First-principles data

| crystal | symmetry | system | functional | result |
|---|---|---|---|---|
| monoclinic SnTiS₄ | P2/m, no. 10 | two-dimensional (2D) nanosheet, 3-layer | DFT (LDA) | work function 6.51 eV |
| rhombohedral GaIn₄Sb₅ | R3m, no. 160 | substitutional Te impurity at the Sb site (site 3 of 5), Te doping level: 20% | DFT-r2SCAN | lattice constant a 4.655 Å; lattice constant c 56.47 Å; mean distance from the doped site to its 4 nearest neighbours 2.936 Å; change in volume per atom 3.972 % |